Calculated properties

Task: estimate the PBE result for CdSnO₃ (C2/m, #12).
Answer: shortest center-to-vertex distance in the Cd coordination polyhedron 2.157 Å and longest Cd–X distance (X = first-shell neighbor) 2.260 Å

Task: estimate the PBEsol result for hcp Pd (P6₃/mmc, #194) (+1% biaxial strain parallel to (101̄0)).
Answer: lowest optical phonon frequency at Γ (imaginary shown as negative) 61.29 1/cm

Task: estimate the revTPSS result for NaGaO₂ (P4/mmm, #123) (remark: doubtful: it includes the strain energy of another functional's geometry).
Answer: formation energy -1.40 eV atom⁻¹

Task: estimate the r²SCAN result for MnRu (Amm2) (on the lattice of MnNi).
Answer: density of electronic states g(E) within roughly 0.4 eV on either side of the Fermi level 0.899 states/eV per atom

Task: estimate the rev-vdW-DF2 result for W₂MoSi₆ (C2/m, #12) (+0.75% uniaxial deformation along [100]).
Answer: density of electronic states g(E) within roughly 0.2 eV on either side of the Fermi level 0.093 states/eV per atom

Task: estimate the PBE result for KNbS₃ (R3m, #160) (remark: without LO-TO splitting).
Answer: highest phonon wavenumber at q = 0 (without LO–TO splitting) 383 1/cm

Task: estimate the RPBE result for GeSc2Te4 (Cmme) (remark: doubtful: it includes the strain energy of another functional's geometry).
Answer: configurational energy (I4̄m2 ordering taken as zero) 7.399 meV per atom

Q: What does HSE06@PBE give for B₅AlP₄As₂ (Cm, #8)?
A: The calculated band gap is 1.43 eV.

Q: What does SevenNet-l3i5 (machine-learned potential) give for Pt₂NiAg₂Cu₇ (Pmm2, #25) (+1% biaxial strain parallel to (001))?
A: The mean atomic volume is 13.6 Å³ per atom.

Task: estimate the PBE result for Na₂MnZnSb₂ (P4̄m2, #115).
Answer: hole conductivity effective mass (directional harmonic mean) 0.212 m_0 and maximum site-projected spin moment 3.802 Bohr magnetons

Task: estimate the rVV10 result for AlBAs₂ (C2/m, #12).
Answer: mean atomic volume 18.9 Å³ per atom

Task: estimate the PBEsol result for In₂Ga₃AlSb₆ (Pmm2, #25) (+1.2% biaxial strain parallel to (100)).
Answer: length of lattice vector a 4.383 Å, lattice parameter b 13.46 Å, lattice constant c 6.334 Å, calculated density 5.316 g/cm^3, average nearest-neighbor distance 2.701 Å and shortest center-to-vertex distance in the In coordination polyhedron 2.805 Å

Q: What does PET-MAD-S 1.6 (machine-learned potential) give for wurtzite GaAs (P63mc) (-2.25% uniaxial strain along [11-20])?
A: The lowest optical phonon frequency at Γ (imaginary shown as negative) is 64.60 1/cm.

Q: What does PBE give for KGdIr₂Se₆ (P4/mmm, #123)?
A: The mean atomic volume is 23.9 Å³ per atom.

Task: estimate the PBE result for Dy₂Fe₃Ni₉As₇ (P6̄, #174).
Answer: formation energy -0.51 eV atom⁻¹

Q: What does WC give for a 2D form of WReS₃Te (remark: doubtful)?
A: The vacuum work function is 4.23 eV.

Task: estimate the GW (G₀W₀@PBE) result for 2H-PbI₂ (P3̄m1, #164).
Answer: calculated band gap 3.07 eV
In experiments on it, the band gap is 2.32 eV (298 K, direct).

Task: estimate the PBEsol result for BaPbTi2O6 (P4/mmm) (-1.5% biaxial strain in the (001) plane).
Answer: strain energy per atom 6.538 meV per atom and ⟨σ_∥⟩ (tension positive) -5.685 GPa

Q: What does MACE-MPA-0 (machine-learned potential) give for Fe₂PtPd (P4/mmm, #123) (remark: without LO-TO splitting)?
A: The highest phonon wavenumber at q = 0 (without LO–TO splitting) is 231 1/cm.

Q: What does PBE give for ordered Ga₀.₅Al₀.₅N (Pmn2₁, #31) (remark: doubtful)?
A: The hole conductivity effective mass (directional harmonic mean) is 0.881 m_0.

Task: estimate the PBE result for Co5AlSi2 (Pbam).
Answer: formation energy -0.41 eV atom⁻¹

Q: What does PBEsol give for InGaAl₂O₆ (R3, #146) (P = 2.5 GPa)?
A: The hole conductivity effective mass (directional harmonic mean) is 1.782 m_0.

Task: estimate the r2SCAN+rVV10 result for 6R-TaSe₂ (R3m, #160) (initialized in form 2 of R3m).
Answer: density of electronic states g(E) within roughly 0.2 eV on either side of the Fermi level 0.568 states/eV per atom

Q: What does PBE give for ordered Mg₀.₅Zn₀.₅O (R3̄m, #166) (+1.2% uniaxial deformation along [0001]) (remark: without LO-TO splitting)?
A: The highest phonon wavenumber at q = 0 (without LO–TO splitting) is 517 1/cm.